First-principles data

PBEsol run on S4SnZr (space group P-4m2), at 4 GPa finished: volume per atom = 20.1 Å^3/atom
PBEsol run on barium aluminum tantalate (space group P4/mmm) (remark: doubtful) finished: average electronic part of the relative permittivity = 4.985, orientationally averaged refractive index in the long-wavelength limit = 2.233
PBE run on ordered Sc0.75In0.25N (space group C2/m), C2/m configuration, 46% heteroatomic pairs finished: volume per atom = 11.9 Å^3/atom
MACE-MPA-0 (machine-learned potential) run on CsCl-type cobalt aluminide finished: volume per atom = 11.6 Å^3/atom
PBEsol run on Al5BN6 (space group R3) finished: electron effective mass = 0.35 m_0
r2SCAN run on IrRu5 (space group R32), uniaxially strained by -2% along [11-20] finished: average transverse strain = 0.511 %
PBEsol run on ordered Ga0.5Al0.5N (space group P3m1) finished: static εr = 9.5
PBE run on TbNiSn4 (space group Cmmm) finished: volume per atom = 23.7 Å^3/atom
PET-MAD-S 1.6 (machine-learned potential) run on C2NbSi (space group P3m1) (remark: without LO-TO splitting) finished: highest Γ-point phonon frequency = 826 cm⁻¹
HSE06@PBE run on ordered Mg0.75Zn0.25O (space group Pm-3m), at 10 GPa finished: calculated direct band gap = 5.710 eV
rev-vdW-DF2 run on ordered Sn0.5Ge0.5S0.5Se0.5 (space group Pm), biaxial ε∥ = +1%, (001) plane finished: volume per atom = 24.5 Å^3/atom
SevenNet-0 (machine-learned potential) run on spinel CuNi2S4 (remark: without LO-TO splitting) finished: highest Γ-point phonon frequency = 450 cm⁻¹
PBE run on CHfN2Zr2 (space group P-3m1) (remark: doubtful: it includes the strain energy of another functional's geometry) finished: E_form = -1.49 eV per atom
r2SCAN run on Al4CoCu (space group P4/mmm) finished: theoretical density = 4.181 g/cm³, mean nearest-neighbour (NN) spacing = 2.446 Å, lattice parameter a = 4.135 Å, c lattice constant = 5.350 Å, mean Co-site bond distance (CN = 10) = 2.484 Å
PBE run on GeO8Si2Zr (space group Pm) finished: volume per atom = 9.7 Å^3/atom
LDA run on Ge2SbSe5V (space group P3m1) finished: electronic DOS in a window of about ±0.2 eV centered on the Fermi energy = 0.370 states/eV per atom, spin polarization near the Fermi level = 95.14 %, maximum site-projected spin moment = 2.351 μB